Computed values

SiMe3Cl adsorbed on amorphous SiO2 with 2.1 OSiMe3 and 2.1 OH per nm², coverage 0.69 per nm², intact
functional: ωB97M-V//r²SCAN+rVV10
remark: not checked against measurements; one small patch, and a learned potential made the glass
adsorbate binding energy Eb (more negative = stronger binding): -0.61 eV

BF3 adsorbed on Si(100)-(2×1), with one NH2 and one H on each dimer, and every NH2 on the same side of the row, coverage 0.85 per nm², intact
functional: HSE06-D3//r²SCAN+rVV10
remark: not checked against measurements
adsorbate binding energy Eb (more negative = stronger binding): -1.35 eV

2,3-dimethyl-1,3-butadiene adsorbed on hydroxylated α-Al2O3(0001), with 15.3 bridging OH per nm², coverage 0.73 per nm², intact
functional: r²SCAN+rVV10
remark: not checked against measurements
adsorbate binding energy Eb (more negative = stronger binding): -0.70 eV